1. Hf5CN4 [I4/mmm], (001) surface, 11.3 Å film: r2SCAN+SOC workfunction 1.98 eV
2. TaPt2Se3Te3 [Cm], (010) surface, 3.8 Å film: PBEsol workfunction 5.19 eV
3. tetragonal Ir₃Pt [P4/mmm], (110) surface plane, 9.6 Å film: LDA workfunction 5.91 eV
4. Ni3Si4 [C2/m], (010) surface, 3.6 Å film: HSE06 workfunction 4.90 eV
5. lanthanum(II) bromide, Cl(Br) in a sheet, 1 in 24: r²SCAN (remark: doubtful: the cells may differ in a second way, such as a distortion that only some of them made, so their differences needn't come from the stated change) workfunction 4.00 eV
6. rhombohedral Au₃In₃Sb [R3̄], (0001) surface plane, 11.2 Å film: HSE06 workfunction 4.21 eV
7. FeCoSb4 [P2/m], (110) surface, 11.2 Å film: r²SCAN (remark: doubtful) workfunction 4.66 eV
8. rhombohedral LaAg₂Zn [R3̄m], (112̄0) surface plane, 11.4 Å film: r²SCAN workfunction 3.61 eV
9. B19 WIr, (001) surface plane, 4.8 Å film: r²SCAN workfunction 5.15 eV
10. tetragonal RuZn₄ [I4/m], (110) surface plane, 4.4 Å film: HISS workfunction 3.11 eV
11. MgIr₈, (110) film, about 12 Å thick ({100} on the underlying cubic axes), with Ru for the outermost Ir: HSE06 workfunction 4.86 eV
12. tetragonal Mg₇InSn₂ [I4/mmm], (100) surface plane, 4.8 Å film: HSE06 workfunction 3.65 eV